* Ti₂Zr in P6̄m2, no. 187: PBEsol near-Fermi-level density of states (DOS, window half-width ≈ 0.2 eV) 1.153 states/eV per atom, mean Fermi speed 2.407 10⁵ m/s
* Al₃Ru₂ in I4/mmm, no. 139: PBE lattice parameter a 3.105 Å, cell parameter along the c axis 14.37 Å, D_calc 6.787 g cm⁻³, average nearest-neighbor distance 2.562 Å, minimum nearest-neighbour distance 2.535 Å
* Si2C3 in C2/m, (001) surface, 16.9 Å film: PBEsol calculated band-gap energy 0.0 eV
* AgPtRu₂ in P3m1, no. 156, Au_Ru (site 5 of 6), 5.56% Au doping: r2SCAN near-Fermi-level density of states (DOS, window half-width ≈ 0.4 eV) 0.723 states/eV per atom